With HSE06, we obtain for the (110) surface of MgZrN2 in I41/amd (4.7 Å film) a calculated smallest direct gap of 1.231 eV.
With HSE06, we obtain for the SiSn (110) surface in No. 199 (10.1-Å-thick slab passivated with hydrogen) a calculated smallest direct gap of 0.526 eV.
Calculations on the (010) surface of RbSnCl3 in Amm2 (11.4 Å film) with HSE06 (remark: doubtful: the cells may differ in a second way, such as a distortion that only some of them made, so their differences needn't come from the stated change) yield a calculated smallest direct gap of 3.151 eV.
With HISS, we obtain for a sheet of TiSnS3Se in Pm (1 layer) (remark: doubtful: the step to a band edge, which was taken from another method's bands, may not hold here) a calculated smallest direct gap of 1.624 eV.
Calculations on the (010) surface of Cs₂AgVS₄ (cesium silver vanadium sulfide) in No. 70 (7.0 Å slab) with HSE06 yield a calculated smallest direct gap of 2.555 eV.
With HSE06, we obtain for the SnSi₃C₂Ge₂ (110) surface in No. 42 (12.3 Å slab) a calculated smallest direct gap of 0.699 eV.
With PBEsol, we obtain for the TiGeO₄ (001) surface in No. 14 (4.9 Å slab) a calculated smallest direct gap of 2.465 eV.
Calculations on a (100) film of KCuO2 (about 9 Å thick) with HISS yield a calculated smallest direct gap of 3.605 eV.
Calculations on cubic diamond (C) with HSE06 yield a calculated smallest direct gap of 6.997 eV. Experiment gives C (Fd-3m) a smallest direct gap of 7.3 eV (diamond).
With HSEsol, we obtain for a 2D sheet of MoWSeTe₃ in No. 31 (number of layers: 1) a calculated smallest direct gap of 1.538 eV.
With HISS, we obtain for the (100) surface of ZrS₂ (zirconium sulfide) in No. 11 (9.6 Å slab) a calculated smallest direct gap of 2.418 eV.
With vdW-DF2, we obtain for the (110) surface of Ca₂Ti₂SnO₈ (calcium titanium tin oxide) in No. 12 (10.5 Å slab) a calculated smallest direct gap of 2.966 eV.
With LDA, we obtain for a sheet of W2SeTe3 in P2/m (1 layer) a calculated smallest direct gap of 1.160 eV.
With HSE03, we obtain for the wolframite-type TaScO₄ (110) surface in No. 13 (3.7 Å slab) a calculated smallest direct gap of 5.139 eV.
Calculations on the In₂STe₂ (100) surface in No. 44 (6.5 Å slab) with EV93 yield a calculated smallest direct gap of 1.841 eV.
With HSE06, we obtain for the (100) surface of Ag2TeI4 in I4/m (16.0 Å film) a calculated smallest direct gap of 2.021 eV.